Simulation summary

Crystal  Space group  Functional  Volume [A^3/atom]
Ni5Pt2  C2/m  r2SCAN  12
Fe3AsO6  R3  r²SCAN+U  14
ScGeNbO6  P-31m  r2SCAN  11
Fe3Pt4  R3  r2SCAN  14